Computed values

Task: estimate the r2SCAN+SOC result for a neutral copper-on-germanium antisite defect (CuGe) (4-fold site) in Ba2Cu4SnGe3 (P-4m2) (30-atom cell, from the pure elements) (remark: doubtful: it includes the strain energy of another functional's geometry).
Answer: energy of formation 0.60 eV

Task: estimate the TM result for a neutral Cu interstitial in AgSe2O5 (P-1) (32-atom cell, from the pure elements) (remark: doubtful: it includes the strain energy of another functional's geometry).
Answer: energy of formation -0.22 eV

Q: What does PBEsol give for a neutral Cr-on-Ti antisite in HfTiCr4 (F-43m) (24-atom cell, from the pure elements)?
A: The energy of formation is 1.26 eV.

Q: What does vdW-DF3-opt2 give for a neutral rhodium self-interstitial (Rh_i) in La4Rh3 (I-43d) (28-atom cell, Rh-rich) (remark: doubtful: it includes the strain energy of another functional's geometry)?
A: The energy of formation is 0.18 eV.

Task: estimate the PBEsol result for a neutral aluminum-on-arsenic antisite defect (AlAs) (site 6 of 7) in Ga3Al5As7Sb (Cm) (32-atom cell, from the pure elements).
Answer: energy of formation 3.50 eV

Q: What does SOGGA give for a neutral missing mercury atom (VHg) in MgCd2HgS4 (Pm) (32-atom cell, from the pure elements) (remark: doubtful: it includes the strain energy of another functional's geometry)?
A: The energy of formation is 3.40 eV.

Task: estimate the PBEsol result for a neutral Al vacancy in Ca2AlO4 (I4/mmm) (35-atom cell, from the pure elements).
Answer: energy of formation 12.97 eV

Q: What does PBEsol give for a neutral missing carbon atom (VC) in Ti5Al2CN2 (R-3m) (40-atom cell, from the pure elements)?
A: The energy of formation is 3.01 eV.